DFT results

formula & system & theory & remark & quadrupole coupling C_Q of ¹⁷O [MHz] \\
\hline
low-density a-InGaZnO$_4$ (ρ = 5.53 g/cm³) & O atom (bonded to 3 Ga at 1.80 to 1.95 Å), defect-free, melt-quenched sample 7 & HSE06 on r2SCAN geometries & such values missed their lab check; a learned potential made the glass & 4.91 \\